Simulation summary

an O vacancy near the interface of amorphous Al2O3 on amorphous InGaZnO4, 2.0 Å into the amorphous Al2O3 from interface 2, total charge +2, reaction: H in the O vacancy + H on a nearby anion → the vacancy + H2 by HISS (remark: one path at one site in one model; may include a change elsewhere in the stack; the reactants have a lower arrangement; not checked against measurements) → forward activation energy 0.39 eV, energy change of the reaction (products minus reactants) -0.45 eV
Si(100)-(2×1), with one NH2 and one H on each dimer, and every NH2 on the same side of the row, recoil ejection of H from the surface, kick along the outward normal to the H atom, which has 1 H-N bond to the surface and is outermost, 1.18 nm² cell at 0 K by RPBE on r2SCAN geometries (remark: the same calculation in r2SCAN missed its lab check on differences between elements' cohesive energies) → frozen-geometry removal energy E_rem of neutral H 4.46 eV
the reaction TiCpCl3* + Si* → TiCpCl2* + SiCl* on Si-terminated C49-TiSi2(021) (axes a < c < b) by rev-vdW-DF2 (remark: a lower path, on which other bonds change too, may exist; the barrier may be too low, as DFT didn't follow the whole path) → Ti–Cl distance in the transition state, breaking bond 2.45 angstrom, chlorine-silicon distance in the activated complex (bond being formed) 2.32 angstrom, magnitude of the TS imaginary frequency with the slab atoms held fixed 24 1/cm, transition-state net Bader charge of the adsorbate -0.37 e, ZPE correction to the forward barrier 0.02 eV
a-Ga-Zn-O (cation ratio Ga:Zn = 1:5), Zn atom (bonded to 4 O; 3.56 Å from the defect) at an O vacancy holding one H (charge -1; as H on metal; the missing O was bonded to 4 Zn; nearest metals Zn at 1.8 Å, Zn at 1.8 Å, Zn at 2.2 Å, Zn at 2.7 Å and Zn at 3.3 Å) by r2SCAN (remark: such values missed their lab check; a learned potential made the glass; metals trap two of the electrons, and in HSE06 such forms are almost never as stable as charge +1) → zinc-67 quadrupolar coupling C_Q 35.2 MHz, electric-field-gradient (EFG) asymmetry η 0.84
the aqueous cleavage of the Zn-O bond of Zn(OH)(H2O)2-OGa(OH)2(H2O) (a cluster model of an oxide of In, Ga, Zn or Sn, such as IGZO or ITO) by HF2⁻, 3 further explicit waters, etchant at 1 mol/L, a path on which the metal first binds the new group by ωB97M-V/SMD//B3LYP-D4 (remark: this method missed its lab check; includes the metal's uptake of water; the metal may hold too few waters; forms with a further bridge, which can be much lower, were left out) → E_el(product complex) − E_el(separated reactants) -103.5 kJ mol⁻¹
CH3NCCH2 adsorbed on Al-terminated RuAl(100) by RPBE//rev-vdW-DF2 (remark: the same calculation in rev-vdW-DF2 missed its lab check) → adsorption energy, with more negative values meaning stronger binding -1.61 eV, energy of formation from CH4(g), NH3(g) and H2(g) 3.76 eV
the reaction CH2CH2OH* → CHCH2OH* + H* on Ir(111) by r2SCAN+rVV10//rev-vdW-DF2 (remark: the same calculation in rev-vdW-DF2 missed its lab check) → activation barrier relative to the adsorbed reactant 0.40 eV
Ca1 Sn1 Zn1 (#194), r2SCAN structure by r2SCAN+SOC → ρ₀λ product along a (constant mean free path approximation) 91.8 ×10⁻¹⁶ Ω m², c-axis ρ₀λ figure of merit in the constant-mean-free-path approximation 314 ×10⁻¹⁶ Ω m², resistivity times electron mean free path (same λ for all states, from the directional mean of the conductivity) 120 ×10⁻¹⁶ Ω m²
N at the Σ19 (116) symmetric tilt grain boundary about [1-10] in bcc Mo, one solute atom per 0.61 nm² by RPBE (remark: the same calculation in r2SCAN missed its lab check) → segregation energy at the most stable site, relative to an interstitial site in bulk Mo (negative = favorable segregation) -1.89 eV
polar orthorhombic (Pca21) HfO2 with Te on 12.5% of the cation sites, stress-free, one quasi-random Hf28Te4O64 cell, lowest unconstrained path found for polarization reversal in 32 formula units by PBEsol (remark: not checked against measurements) → ferroelectric switching barrier 57.2 meV per formula unit
gas-phase reaction ZnH(hmds) → Zn + SiMe3(NHSiMe3), hmds: bis(trimethylsilyl)amido by r2SCAN-D4//PBE0-D3(BJ) (remark: not checked against measurements) → one-step activation enthalpy at 298 K 268.1 kJ mol⁻¹
amorphous 1:1:4 indium-gallium-zinc oxide, Ga atom (bonded to 4 O; 3.27 Å from the defect) at interstitial H (charge -1; as H on metal; nearest metals Zn at 1.7 Å, In at 2.0 Å, Zn at 2.4 Å, Zn at 3.1 Å and Ga at 3.3 Å) by r2SCAN (remark: such values missed their lab check; a learned potential made the glass; usually not the lowest form at this charge; the sign means little, as η is near 1) → quadrupole interaction constant C_Q of the ⁷¹Ga nucleus -15.9 MHz, electric-field-gradient (EFG) asymmetry η 0.91
hydroxylated m-ZrO2(-111) with 4.5 bridging OH/nm², reaction [C4H9S]* + Ru(EtCp)2 → EtCp* + [C4H9S]Ru(EtCp) (Ru(EtCp)2 = bis(ethylcyclopentadienyl)ruthenium) at a full inhibitor layer of butanethiol (bound by BuSH + OH* → C4H9S* + H2O; 3.0 per nm²), 1.33 nm² cell, gas at 10 Pa by transition-state theory on HSE06-D3(BJ)//r2SCAN+rVV10 (remark: not checked against measurements; no saddle was found; the products lie above the transition state; with estimated vibrations) → base-10 logarithm of the per-site net rate in s⁻¹ at 150 °C, assuming no competing reactions -33.9, base-10 logarithm of the per-site net rate in s⁻¹ at 250 °C, assuming no competing reactions -26.6, base-10 logarithm of the per-site net rate in s⁻¹ at 350 °C, assuming no competing reactions -21.6
methyl-terminated amorphous SiO2 with residual OH (2.8 Si-CH3 and 1.4 OH per nm²), a model of SiOCH, reaction O-[C4H12NSi]* + MoO2Cl2 → O-MoOCl2(O[C4H12NSi])* at a full inhibitor layer of bis(dimethylamino)dimethylsilane (bound by SiMe2(NMe2)2 + H* → SiC4H12N* + C2H7N; 0.7 per nm²), 1.45 nm² cell by rev-vdW-DF2//r2SCAN+rVV10 (remark: not checked against measurements; one patch of a glass that a learned potential made; the slab may have a lower form) → adsorbed-product state energy with respect to the isolated reactants -0.20 eV
Ru(0001) with 8.9 F/nm² on the terrace, etch step *RuO + *F → RuOF(g) (the Ru is an adatom, and takes F from the terrace), 1.01 nm² cell by r2SCAN+rVV10 (remark: a structure isn't fully relaxed) → Bader charge on the reacting F atom in the transition state -0.64 e
gas-phase reaction Ga(OEt) → Ga + OEt by a collision-limit estimate on ωB97M(2)//PBE0-D3(BJ) (remark: not checked against measurements) → upper bound on log10(k∞/s⁻¹) at 200 °C -27.7, upper bound on log10(k∞/s⁻¹) at 300 °C -19.9, upper bound on log10(k∞/s⁻¹) at 400 °C -14.4